gas-phase reaction GeCl3(O2CH) → GeHCl3 + CO2
functional: CCSD(T)//PBE0-D3(BJ)
remark: not checked against measurements
single-step enthalpy barrier at 298 K: 211.6 kJ mol⁻¹

non-crystalline In–Ga–Zn oxide with [In]:[Ga]:[Zn] = 2:1:1, O atom (bonded to 2 In and 1 Ga; to 3 In and 1 Ga without the defect; 3.38 Å from the defect) at interstitial H (charge -1; as a hydroxyl; nearest metals Zn at 2.5 Å, Zn at 2.6 Å, Ga at 2.7 Å, In at 2.8 Å and Ga at 3.0 Å)
functional: HSE06 on r²SCAN geometries
remark: such values missed their lab check; a learned potential made the glass; the structure isn't a minimum in HSE06; metals trap two of the electrons, and in HSE06 such forms are almost never as stable as charge +1; includes a lasting rearrangement of the glass
¹⁷O quadrupolar coupling constant C_Q: 4.32 MHz

adsorbed rhodium cluster of 6 atoms on clean GaN(101̄0), lowest-energy isomer identified, without surface reaction
functional: rev-vdW-DF2
remark: the same calculation in r2SCAN+rVV10 missed its lab check; a larger cell may hold a lower, longer shape; the flat form isn't level
energy gain per atom on clustering of isolated adatoms (positive if clustering is favourable): 1.22 eV
dissociation energy for loss of one atom as an isolated adatom: 1.64 eV
formation energy per metal atom (reference: bulk metal): 1.47 eV
cluster binding energy per atom with respect to atoms in vacuum (> 0 if bound): 4.64 eV
binding energy relative to separate adsorbed clusters of 4 and 2 atoms (positive if bound): 1.70 eV
binding energy relative to separate adsorbed clusters of 3 and 3 atoms (positive if bound): 1.74 eV

AlN(101̄0) with all Al on-top sites singly occupied by NH₂ and all N on-top sites by H, band of the N-C stretch of CH3 bonded to N (mixed with the N-C stretch of CH2 bonded to C and N; skeletal bend at Hf bonded to five N; the highest in wavenumber of 3 such; one mode per cell) at the reacting site after the step N-H* + Hf(NEtMe)4 → N-Hf(NEtMe)3* + HNEtMe, in-plane cell area of 0.9 nm²
functional: GGA-PBEsol
remark: the product may have lower forms
bond length averaged over the stretching bonds: 1.448 Å

a Si dangling bond (backed by two Si and one O) near the interface of SiO2 on Si0.75Ge0.25(001) strained to Si, 0.7 Å into the Si0.75Ge0.25 from interface 2, total charge 0, reaction: Si• + H2O → Si-OH + H
functional: r²SCAN
remark: one path at one site in one model; the released atom ends up bonded, not free; only H's modes are counted, with one too many at the saddle; not checked against measurements
zero-point vibrational energy (ZPVE) correction to the forward barrier height, with H: 0.004 eV
ΔE_ZPE‡ (forward, D): 0.003 eV
zero-point shift of the backward barrier, protium: 0.088 eV
ΔE_ZPE,rev (D): 0.062 eV
ZPE(final state) − ZPE(initial state), H isotope: -0.084 eV
zero-point energy correction to the reaction energy, with deuterium: -0.059 eV

gaseous Ti(NMe2)(OH)3⁻, doublet, anion of: (dimethylamido)trihydroxotitanium
functional: ωB97X-D3(BJ)
widest angle at titanium between two Ti–O bonds: 115 degrees

gaseous Ir(EtCp)2, name: bis(ethylcyclopentadienyl)iridium
functional: binary-encounter-Bethe (BEB) theory on Hartree-Fock orbitals with an ωB97M-V threshold
remark: not checked against measurements; Hartree-Fock's electronic state may differ from DFT's
total electron-impact ionization cross section at 50 eV: 37.1 Å²
total electron-impact ionization cross section at 70 eV: 39.0 Å²
total electron-impact ionization cross section at 100 eV: 37.9 Å²
total electron-impact ionization cross section at 200 eV: 30.0 Å²
total electron-impact ionization cross section at 500 eV: 17.6 Å²
total electron-impact ionization cross section at 1000 eV: 10.7 Å²

the reaction CH2C(O)CHNCH2O* → CH2NCHC(CH2)O* + O* on Cu(111)
functional: r²SCAN+rVV10//rev-vdW-DF2
remark: not checked against measurements
energy change of the surface reaction, each species adsorbed on its own: 0.44 eV

molybdenum monocarbide (MoC) (P6̄m2), Hᵢ diffusion, parallel to [001] (direction of maximum diffusivity), quantum tunneling not included
functional: r²SCAN + harmonic transition-state theory
remark: not checked against measurements; the barrier along one axis is at rougher settings; one hop wasn't confirmed by a DFT saddle, so a barrier may be higher
common logarithm of the diffusion constant in m² s⁻¹ at 100 °C: -11.6
common logarithm of the diffusion constant in m² s⁻¹ at 400 °C: -9.0
common logarithm of the diffusion constant in m² s⁻¹ at 800 °C: -7.7
effective activation energy of diffusivity, −kB d(ln D)/d(1/T), at 400 °C: 0.44 eV
log₁₀ of the diffusivity prefactor in m²/s at 400 °C: -5.7

hydroxylated α-cristobalite SiO₂(101) surface with a single-silanol density of 4.9 OH/nm², etch step F2(g) → F (near the surface, with no covalent bond to it) + F (on the site's own Si), with none of the surface's bonds parted, where F isn't free, but shares its unpaired electron with O, 2.1 Å away (the first reaction of F2 near the Si-O back bond of (*O)3SiF), surface area of 1.63 nm² per cell
functional: HSE06-D3(BJ)//r²SCAN+rVV10 with a ωB97M-V cluster correction
remark: not checked against measurements
ΔE_ads before reaction (negative if bound): -0.08 eV

gas-phase dissociative ionization e⁻ + Si(OMe)2(OiPr) → Si(OMe)2⁺ + OiPr + 2 e⁻
functional: ωB97M-V//ωB97X-D3(BJ)
remark: not checked against measurements
thermochemical threshold at 0 K: 11.30 eV

AlCl₂I adsorbed on an aluminum-terminated γ-TiAl(110) slab
functional: optB88-vdW//rev-vdW-DF2
remark: the same calculation in rev-vdW-DF2 missed its lab check; some starts fell apart, so it may be short-lived
adsorbate binding energy (negative = attractive): -2.09 eV
reaction energy to form it from solid aluminum and gaseous HCl, HI and H₂: -5.26 eV

bare, unpassivated (1̄11) surface of the monoclinic polymorph of HfO₂, Si atom (in SiH3; bonded to 3 H, and to O of the surface) of reacted trisilylamine (split into SiH3 (on O) and H6NSi2 (on Hf)), at a coverage of 0.76/nm²
functional: HSE06 ΔSCF on r²SCAN+rVV10 geometries
remark: not checked against measurements; other products may be lower
ΔBE(Si 2p3/2) vs. Si bonded to 3 H and N in SiH₃(NSi₂H₆)(g): -0.45 eV

Al(C2H5)2Cp adsorbed on Al-terminated RuAl(100)
functional: detailed balance with unit sticking on optB88-vdW//rev-vdW-DF2
remark: the same calculation in rev-vdW-DF2 missed its lab check on binding energies
log10 k_des(200 °C) in s⁻¹: 0.0
log10 k_des(300 °C) in s⁻¹: 3.5
log10 k_des(400 °C) in s⁻¹: 5.9

Pt(111) with 5.6×10¹⁴ Cl/cm² on its terrace, etch step *PtCl + *Cl → PtCl2(g) (the Pt is an adatom, and takes Cl from the terrace), surface area of 1.07 nm² per cell
functional: r²SCAN+rVV10
remark: its electronic state is in doubt; the saddle may be that of another motion
qTS(Cl) of the reacting atom (Bader): -0.32 e

Si(100)-(2×1), with one F on each dimer atom, etch step (*Si)2(*SiF)SiF + HF(g) → (*Si)2SiF2 + *SiHF (HF breaking the Si-Si dimer bond; doped with P; P in place of a subsurface Si, two bonds from the site), 1.18 nm² cell
functional: r²SCAN+rVV10
remark: not checked against measurements; a state is metallic, and so sensitive to the k-mesh; for very heavy doping, and the dopant's effect is uncertain by about 0.1 eV
reaction energy from separated reactants to product: -1.56 eV